Calculated properties

With hybrid DFT (HSE06), we obtain for SnInPd$_3$Ni in P3m1, #156 a theoretical band-gap energy of 0.00 eV.